Computed values

rhombohedral TiZrO4 in R-3m was studied in DFT-PBEsol, where its volume equals 10 Å3/atom. Within DFT-r2SCAN, cubic HfZn in Pm-3m is found to have a volume of 18 Å3/atom.